Simulation summary

- PdNi$_{2}$AgIn$_{2}$ (Cmmm, No. 65): vdW-DF-C09 (remark: doubtful: it includes the strain energy of another functional's geometry) energy of formation 0.03 eV/atom
- Sn$_{5}$SiN$_{8}$ (R$\bar{3}$m, No. 166): PET-OMat-S (machine-learned potential) energy of formation 0.05 eV/atom
- Sn$_{3}$Ti$_{3}$CoSeS (P$\bar{6}$, No. 174): MACE-MPA-0 (machine-learned potential) energy of formation -0.38 eV/atom
- MgMnSi (P4/nmm, No. 129): HSE06 (remark: doubtful) energy of formation -0.14 eV/atom
- C15H10O2 (P-1): rVV10 energy of formation -0.23 eV/atom
- V$_{3}$Co$_{2}$ (C2/c, No. 15): optPBE-vdW (remark: doubtful: it includes the strain energy of another functional's geometry) energy of formation -0.04 eV/atom
- Ag$_{2}$InCl$_{5}$ (Cmcm, No. 63): PBEsol energy of formation -0.77 eV/atom
- Fe$_{4}$MnGa$_{5}$ (P4/mmm, No. 123): r2SCAN (remark: doubtful: it includes the strain energy of another functional's geometry) energy of formation 0.08 eV/atom
- SnPb$_{6}$Si (Amm2, No. 38): r2SCAN energy of formation 0.19 eV/atom
- PtNi2Ga (I-4m2): RPA@r2SCAN energy of formation -0.41 eV/atom
- HgZn$_{3}$S$_{4}$ (R3m, No. 160): PBEsol energy of formation -0.63 eV/atom
- NaLaPb$_{2}$O$_{6}$ (P4/mmm, No. 123): revTPSS (remark: doubtful: it includes the strain energy of another functional's geometry) energy of formation -1.53 eV/atom
- ScMn2B6 (Immm): LAK (remark: doubtful: it includes the strain energy of another functional's geometry) energy of formation -0.35 eV/atom
- CdIrSn$_{2}$ (Cmcm, No. 63): PBEsol energy of formation -0.19 eV/atom
- Cd$_{4}$MgIn$_{3}$ (R$\bar{3}$m, No. 166): PET-OMat-S (machine-learned potential) energy of formation 0.02 eV/atom
- C16H48Ge4Ga2P2 (P-1): rVV10 energy of formation -0.18 eV/atom
- V5W2Cr (I4/mmm): SevenNet-0 (machine-learned potential) energy of formation -0.19 eV/atom
- LaGe$_{3}$ (P6$_{3}$/mmc, No. 194): r2SCAN-L energy of formation -0.46 eV/atom
- CoNi$_{4}$ (I4/m, No. 87): BEEF-vdW (remark: doubtful: it includes the strain energy of another functional's geometry) energy of formation 0.03 eV/atom
- InAlPSb (P222$_{1}$, No. 17): PBEsol energy of formation -0.18 eV/atom
- SrGa2O4 (Pnma): PBEsol energy of formation -2.25 eV/atom
- AgCd$_{2}$AlS$_{4}$ (Aem2, No. 39): HSE06 energy of formation -0.78 eV/atom
- Ge$_{2}$H$_{2}$Cl$_{4}$ (P2$_{1}$/c, No. 14): LDA (remark: doubtful: it includes the strain energy of another functional's geometry) energy of formation -0.67 eV/atom
- B$_{4}$N$_{3}$As (Amm2, No. 38): r2SCAN energy of formation -0.33 eV/atom
- Ba$_{2}$CN$_{2}$H$_{2}$ (P$\bar{3}$m1, No. 164): PET-OMat-S (machine-learned potential) energy of formation -0.72 eV/atom
- Ti$_{5}$CuAl$_{4}$ (P4/mmm, No. 123): HSE06 (remark: doubtful: it includes the strain energy of another functional's geometry) energy of formation -0.36 eV/atom
- C$_{2}$H$_{6}$IBi (Pbca, No. 61): optB88-vdW energy of formation -0.18 eV/atom
- RhAl$_{3}$ (P6$_{3}$/mmc, No. 194): rSCAN energy of formation -0.70 eV/atom
- Ta$_{3}$SnSi (Cmmm, No. 65): PBEsol energy of formation -0.20 eV/atom
- Pb$_{4}$SnS$_{5}$ (R$\bar{3}$m, No. 166): PET-MAD-S 1.6 (machine-learned potential) energy of formation -0.65 eV/atom
- CaTaO$_{2}$ (C2/m, No. 12): OFR2 energy of formation -2.12 eV/atom
- In2Al4As5Sb (P3m1): r2SCAN energy of formation -0.46 eV/atom